Calculated properties

r²SCAN run on Sr3PtZn (No. 11) finished: reflectance at 450 nm = 37 %, reflectance at 550 nm = 43 %, reflectance at 633 nm = 55 %, reflectance at 650 nm = 56 %
r²SCAN run on Zr6PtSn2 (No. 189) finished: reflectance at 450 nm = 47 %, reflectance at 550 nm = 50 %, reflectance at 633 nm = 53 %, reflectance at 650 nm = 54 %
r²SCAN run on ZrRhPtZn (No. 119) finished: reflectance at 450 nm = 50 %, reflectance at 550 nm = 50 %, reflectance at 633 nm = 52 %, reflectance at 650 nm = 52 %
r²SCAN run on Zr2NiZn16 (R3m) finished: reflectance at 450 nm = 51 %, reflectance at 550 nm = 49 %, reflectance at 633 nm = 54 %, reflectance at 650 nm = 54 %
r²SCAN run on Sr2Pt8P (No. 38) finished: reflectance at 450 nm = 54 %, reflectance at 550 nm = 60 %, reflectance at 633 nm = 61 %, reflectance at 650 nm = 62 %
r2SCAN+rVV10 run on Y3SbTe2 (No. 164) finished: reflectance at 450 nm = 28 %, reflectance at 550 nm = 25 %, reflectance at 633 nm = 19 %, reflectance at 650 nm = 18 %
r²SCAN run on Y3Cu4Ge4 (No. 71) finished: reflectance at 450 nm = 47 %, reflectance at 550 nm = 44 %, reflectance at 633 nm = 48 %, reflectance at 650 nm = 48 %
r²SCAN run on YCoNiGe2 (No. 119) finished: reflectance at 450 nm = 40 %, reflectance at 550 nm = 38 %, reflectance at 633 nm = 47 %, reflectance at 650 nm = 48 %
r²SCAN run on LaIrGeSi2 (No. 107) finished: reflectance at 450 nm = 49 %, reflectance at 550 nm = 50 %, reflectance at 633 nm = 55 %, reflectance at 650 nm = 55 %
r²SCAN run on ScNiCu (No. 63) finished: reflectance at 450 nm = 56 %, reflectance at 550 nm = 55 %, reflectance at 633 nm = 58 %, reflectance at 650 nm = 58 %
r²SCAN run on La2Ni2Ge2C (C2/m) finished: reflectance at 450 nm = 41 %, reflectance at 550 nm = 49 %, reflectance at 633 nm = 47 %, reflectance at 650 nm = 47 %
r²SCAN run on ZnAuO2 (No. 166) finished: reflectance at 450 nm = 10 %, reflectance at 550 nm = 14 %, reflectance at 633 nm = 56 %, reflectance at 650 nm = 60 %
r²SCAN run on WPt (Pmma) finished: reflectance at 450 nm = 52 %, reflectance at 550 nm = 52 %, reflectance at 633 nm = 55 %, reflectance at 650 nm = 56 %
r2SCAN+U run on Ag3NpF8 (No. 139) finished: reflectance at 450 nm = 7 %, reflectance at 550 nm = 5 %, reflectance at 633 nm = 5 %, reflectance at 650 nm = 4 %
r²SCAN run on YRh5As2 (Immm) finished: reflectance at 450 nm = 56 %, reflectance at 550 nm = 57 %, reflectance at 633 nm = 57 %, reflectance at 650 nm = 58 %
r²SCAN run on Pd2TiIn (No. 194) finished: reflectance at 450 nm = 48 %, reflectance at 550 nm = 51 %, reflectance at 633 nm = 53 %, reflectance at 650 nm = 55 %